According to SevenNet-l3i5 (machine-learned potential), Cd1 Mg3 O8 Zn4 [Pm, no. 6] (uniaxial strain ∥ [001]: +2%) has an average volume per atom of 13.0 A^3/atom.